Formula	System	Method	Remark	Result
Ru(0001) with an adatom	added Ru atom (originally bonded to 3 Ru) carrying 2 HCOO, 1.57 nm² cell	r2SCAN+rVV10	its electronic state is in doubt	Bader charge of the Ru atom 0.51 e; total Bader charge of the ligands -1.22 e; outward displacement of the Ru atom -0.01 Å; length of the Ru atom's shortest bond to the surface 2.32 Å; number of the Ru atom's remaining bonds to the surface 4
amorphous In-Ga-Zn-O (In:Ga:Zn = 2:2:1)	O atom (neighbours Ga at 1.95 Å (which has 5 O), Ga at 2.05 Å (5 O), In at 2.19 Å (5 O), In at 2.29 Å (6 O)), defect-free, quenched sample 7	r2SCAN ΔSCF	not checked against measurements; a learned potential made the glass	core-level O 1s binding-energy shift (relative to its element's mean in the defect-free film) -0.14 eV